Calculated properties

At the r2SCAN meta-GGA level, Ag1 Pd2 V1 (P4/mmm) shows a formation energy of -0.2 eV atom⁻¹.